First-principles data

| Compound | Case | Functional | Remark | Result |
|---|---|---|---|---|
| Si(100)-(2×1), with one NH2 and one H on each dimer, and every NH2 on the same side of the row | reaction N-H* + RuO4 → N-RuO3(OH)*, 1.18 nm² cell | rev-vdW-DF2//r²SCAN+rVV10 | not checked against measurements | energy change of reaction from isolated reactants to adsorbed products 0.23 eV |
| model native oxide of W: a-WO3, 4.1 OH nm⁻² | reaction MoO2(acac)2 → MoO2(acac)* + acac* (MoO2(acac)2 = bis(acetylacetonato)dioxomolybdenum), 1.46 nm² cell | r²SCAN+rVV10 | this method missed its lab check on barriers; a higher saddle may lie on the way; an approximate top, which may be no true saddle; one patch of a glass that a learned potential made | barrier height measured from the adsorbed state 0.90 eV; transition-state level, with the zero of energy at the separated reactants -0.61 eV |
| bare Cu(111) | reaction TiBr4 → TiBr3* + Br* at a full inhibitor layer of aniline (bound by aniline → C6H6N* + ½ H2; 5.4 per nm²), less one molecule per cell,, 1.48 nm² cell, gas at 10 Pa | transition-state theory on rev-vdW-DF2//r²SCAN+rVV10 | not checked against measurements; an inhibitor lifts off the surface, over an unknown barrier; from a constrained structure, not a true saddle; includes a rearrangement of the surface; the inhibitors move aside, over an unknown barrier; the top may be a constrained point on the way into the layer; with estimated vibrations | lg(k/s⁻¹) for the reaction starting from the adsorbed state, 400 °C 5.5 |
| dehydrated a-SiO2 (1.4 free OH nm⁻², strained and exposed Si) | tetrakis(dimethylamido)hafnium adsorbed on a full inhibitor layer of aniline (bound by aniline → C6H6N* + H*; 1.4 per nm²), 1.45 nm² cell | r²SCAN+rVV10 | one patch of a glass that a learned potential made; the slab has a lower form | d(Hf_ads–O_surf), shortest 2.27 angstrom; d(N_ads–Si_surf), shortest 1.85 angstrom; precursor Hf height above the top non-hydrogen atom of the undisturbed layer -0.2 angstrom; net charge of the adsorbed molecule by Bader charge analysis 0.04 e |
| amorphous HfO2 surface bearing 6.7 OH groups per nm² | reaction [C6H6N]* + ZrCl4 → Cl* + [C6H6N]ZrCl3 at a full inhibitor layer of aniline (bound by aniline + OH* → C6H6N* + H2O; 4.2 per nm²), less one molecule per cell,, 1.19 nm² cell | ωB97M-V//r²SCAN+rVV10 | not checked against measurements; in the adsorbed product the ligand only bridges to the surface; one patch of a glass that a learned potential made | energy change of reaction from isolated reactants to adsorbed products -1.02 eV |
| bare W(110) | reaction Mo(PhEt)2 → C16H19Mo* + H* (by C-H scission; Mo(PhEt)2 = bis(ethylbenzene)molybdenum) at a full inhibitor layer of aniline (bound by aniline → C6H6N* + ½ H2; 2.7 per nm²), less one molecule per cell,, 1.48 nm² cell, gas at 10 Pa | transition-state theory on optB88-vdW//r²SCAN+rVV10 | not checked against measurements; a structure isn't fully relaxed; assumes that the H is carried off; crowded by its periodic images; with estimated vibrations | log10(net TOF / s⁻¹) at 150 °C, without competing reactions 4.2; log10(net TOF / s⁻¹) at 250 °C, without competing reactions 4.1; log10(net TOF / s⁻¹) at 350 °C, without competing reactions 3.9 |
| bare TiN(100) | reaction [C2H5S]* + Mo(CO)6 → [C2H5S]Mo(CO)5* + CO at a full inhibitor layer of ethanethiol (bound by EtSH → C2H5S* + ½ H2; 5.0 per nm²), 1.78 nm² cell, gas at 10 Pa | transition-state theory on r²SCAN+rVV10 | not checked against measurements; an unconfirmed saddle; its electronic state is in doubt; other bonds change too; with estimated vibrations | log10(net TOF / s⁻¹) at 150 °C, without competing reactions -15.1; log10(net TOF / s⁻¹) at 250 °C, without competing reactions -12.6; log10(net TOF / s⁻¹) at 350 °C, without competing reactions -10.8 |
| a-Si3N4 with 4.3 F/nm² and 4.3 NH/nm² | reaction N-H* + Hf(MeCp)2Me(OMe) → N-Hf(MeCp)2Me* + MeOH (Hf(MeCp)2Me(OMe) = methoxo(methyl)bis(methylcyclopentadienyl)hafnium), 1.16 nm² cell | optB88-vdW//r²SCAN+rVV10 | r2SCAN+rVV10 missed its lab check on barriers; its edge-sharing tetrahedra may be unusually reactive; one patch of a glass that a learned potential made; the slab has a lower form | barrier height measured from the adsorbed state 1.20 eV; transition-state level, with the zero of energy at the separated reactants -0.01 eV |
| bare Mo(110) | reaction [C5H4N]* + MoO2Cl2 → Cl* + [C5H4N]MoO2Cl* at a full inhibitor layer of pyridine (bound by pyridine → C5H4N* + ½ H2; 4.6 per nm²), 1.54 nm² cell, gas at 10 Pa | transition-state theory on optB88-vdW//r²SCAN+rVV10 | not checked against measurements; from a constrained structure, not a true saddle; the adsorbed precursor is ionized, so this holds only at about one per cell; the product can fall back, so it assumes a further step that takes 1 s; with estimated vibrations | log10(net TOF / s⁻¹) at 250 °C, without competing reactions -13.1; log10(net TOF / s⁻¹) at 400 °C, without competing reactions -13.4; log10(net TOF / s⁻¹) at 550 °C, without competing reactions -13.5 |
| clean Ru(0001) | reaction RuO4 → RuO3* + O* at a full inhibitor layer of (dimethylamino)dimethyl(octyl)silane (bound by SiMe2(nOct)(NMe2) → SiC12H28N* + ½ H2; 1.9 per nm²), 1.57 nm² cell, gas at 10 Pa | transition-state theory on optB88-vdW//r²SCAN+rVV10 | not checked against measurements; an unconfirmed saddle; with estimated vibrations | base-10 logarithm of the reactive sticking coefficient, 250 °C 0.0 |
| disordered RuO2 layer on Ru(0001), with 3.8 OH per nm² (a model of ruthenium's native oxide) | reaction O-H* + Hf(NEtMe)4 → O-Hf(NEtMe)3* + HNEtMe (Hf(NEtMe)4 = tetrakis(ethylmethylamido)hafnium), 1.57 nm² cell | r²SCAN+rVV10 | not checked against measurements; its electronic state is in doubt; one patch of a glass that a learned potential made | energy change of reaction from isolated reactants to adsorbed products -3.26 eV; gaseous product desorption energy 1.58 eV |
| bare cubic TaN(100), distorted | MoCl5 adsorbed on a full inhibitor layer of pyridine (bound by pyridine → C5H4N* + ½ H2; 5.2 per nm²), 1.54 nm² cell | transition-state theory on rev-vdW-DF2//r²SCAN+rVV10 | not checked against measurements; each molecule is taken to wait as the bound ion; the adsorbed precursor is ionized, so this holds only at about one per cell; the ideal slab's distortion is peculiar to this cell; the reference layer relaxed to a lower form; with estimated vibrations | Arrhenius activation energy of molecular desorption at 400 °C 1.90 eV; log10 of the molecular desorption rate constant in s⁻¹ at 250 °C -1.5; log10 of the molecular desorption rate constant in s⁻¹ at 400 °C 2.6; log10 of the molecular desorption rate constant in s⁻¹ at 550 °C 5.2 |
| Mo(110)-(2×1)-O (0.5 ML, threefold hollows) vs. amorphous SiO2 with 4.1 OH nm⁻² | initial uptake of tricarbonyl(trimethylenemethane)ruthenium with no inhibitor, precursor at 10 Pa | transition-state theory on r²SCAN+rVV10 (no better than guessing on published processes) | this method missed its lab check on sticking probabilities; first steps on ideal surfaces, not a film's selectivity; one patch of a glass that a learned potential made; the limits are for a further step that takes 1 s or no time; the reference surface relaxed to a lower form; the slab has a lower form; this approach missed its lab check on selectivity; uptake on O-covered Mo is rough | lower bound on log10 of the O/Mo-to-SiO2 uptake rate ratio (150 °C) 2.4; lower bound on log10 of the O/Mo-to-SiO2 uptake rate ratio (250 °C) 1.6; lower bound on log10 of the O/Mo-to-SiO2 uptake rate ratio (350 °C) 1.5; upper limit of log10 of the uptake rate on O-covered Mo over that on SiO2 at 150 °C 7.5; upper limit of log10 of the uptake rate on O-covered Mo over that on SiO2 at 250 °C 8.1; upper limit of log10 of the uptake rate on O-covered Mo over that on SiO2 at 350 °C 8.9 |
| hexagonal-phase La2O3(0001) hydroxylated to 10.0 OH groups/nm² | reaction MoO2Cl2 → MoO2Cl* + Cl* at a full inhibitor layer of butanethiol (bound by BuSH + OH* → C4H9S* + H2O; 5.8 per nm²), less one molecule per cell,, 1.20 nm² cell, gas at 10 Pa | transition-state theory on r²SCAN+rVV10 | not checked against measurements; from a constrained structure, not a true saddle; the slab has a lower form; the surface has many forms, and lower ones may exist; the top may be a constrained point on the way into the layer; the top of the way in, as none of the reaction's own was located; with estimated vibrations | log10 A (s⁻¹), reaction from the adsorbed state, 400 °C 12.2; lg(k/s⁻¹) for the reaction starting from the adsorbed state, 400 °C 10.7 |
| amorphous Al2O3 surface with an OH density of 7.2 nm⁻² and chemisorbed O-Ru(C6H6)(chd·H)* formed when Ru(C6H6)(chd) reacts at O-H* with H transferred to the chd ligand | reaction Ru(C6H6)(chd·H)* + H2 → RuH(C6H6)* + chd·H2, 1.11 nm² cell | ωB97M-V//r²SCAN+rVV10 | not checked against measurements; a higher saddle may lie on the way; a lower path may exist; one patch of a glass that a learned potential made; the slab has a lower form | barrier height measured from the adsorbed state 0.84 eV; transition-state level, with the zero of energy at the separated reactants 0.71 eV |
| clean Pt(111) | reaction MoO2Cl2 → MoO2Cl* + Cl* at a full inhibitor layer of acetic acid (bound by AcOH → C2H3O2* + ½ H2; 7.2 per nm²), less one molecule per cell,, 1.67 nm² cell | rev-vdW-DF2//r²SCAN+rVV10 | not checked against measurements; an inhibitor lifts off the surface, over an unknown barrier; includes a rearrangement of the surface; the inhibitors move aside, over an unknown barrier; the top may be a constrained point on the way into the layer | transition-state level, with the zero of energy at the separated reactants -0.27 eV; E_TS(inhibited) − E_TS(uninhibited), each at its best site 0.82 eV |